Simulation summary

1. Ge<sub>2</sub>Te<sub>2</sub>SSe in Cm, #8: optB88-vdW (remark: doubtful: it includes the strain energy of another functional's geometry) enthalpy of mixing ΔH<sub>mix</sub> from the Cm end members Ge<sub>2</sub>S<sub>3</sub>Se and Ge<sub>2</sub>Te<sub>3</sub>Se 12.41 meV per atom